{"compound": "Pb5S2Se3", "space_group": "I4/mmm", "system": "+1.5% biaxial strain in the (001) plane", "method": "AM05", "E_strained − E_unstrained [meV atom⁻¹]": 5.309, "average of the two in-plane principal stresses (tension taken as positive) [GPa]": 2.000}
{"compound": "disilver trioxide", "space_group": "Fdd2, No. 43", "system": "+1.5% uniaxial strain along [001]", "method": "DFT (PBEsol)", "E_strained − E_unstrained [meV atom⁻¹]": 0.294, "uniaxial normal stress (compression negative) [GPa]": 0.504}
{"compound": "Y2IrSi", "space_group": "Amm2", "method": "PET-OMAD-S (machine-learned potential)", "G_Hill [GPa]": 32.56, "VRH Young's modulus [GPa]": 87.66, "Voigt-Reuss-Hill Poisson ratio ν_VRH": 0.346, "polycrystalline P-wave velocity [km/s]": 4.231, "isotropic aggregate V_S [km/s]": 2.053, "Debye temperature from elastic constants [K]": 247.4}
{"compound": "A15 Nb3Pt", "method": "HSE12s", "average DOS within approximately ±0.2 eV of the Fermi level [states/eV per atom]": 1.002}
{"compound": "Zr3Se4Te2", "space_group": "P3m1, No. 156", "method": "rVV10", "E_form [eV atom⁻¹]": -1.15}
{"compound": "CaY2Ag2Au", "space_group": "I4mm", "method": "HISS", "average volume per atom [Å³ per atom]": 24.5}
{"compound": "Zr2MoPd", "space_group": "P4/mmm", "method": "vdW-DF3-opt1", "E_form [eV atom⁻¹]": -0.44}
{"compound": "ordered Na1.5Li0.5Se", "space_group": "P-4m2, No. 115", "method": "SevenNet-l3i5+D3(BJ) (machine-learned potential)", "G_Hill [GPa]": 14.34, "VRH Young's modulus [GPa]": 36.68, "second-order elastic constant C11 [GPa]": 48.10, "second-order elastic constant C12 [GPa]": 18.22, "second-order elastic constant C13 [GPa]": 16.90, "second-order elastic constant C33 [GPa]": 48.11}
{"compound": "AgSn", "space_group": "P21/m, No. 11", "method": "DFT (r2SCAN)", "E_form [eV atom⁻¹]": 0.11}
{"compound": "RhBiSe", "space_group": "P213, No. 198", "method": "hybrid DFT (HSE06)", "calculated E_g^dir [eV]": 1.042}
{"compound": "Nb2VRh", "space_group": "P4/mmm", "method": "AM05", "average DOS within approximately ±0.2 eV of the Fermi level [states/eV per atom]": 0.889, "⟨v_F⟩ [10⁵ m/s]": 2.983}
{"compound": "MgBeSn2P2As2", "space_group": "P1, No. 1", "method": "DFT (PBEsol)", "average volume per atom [Å³ per atom]": 23.2}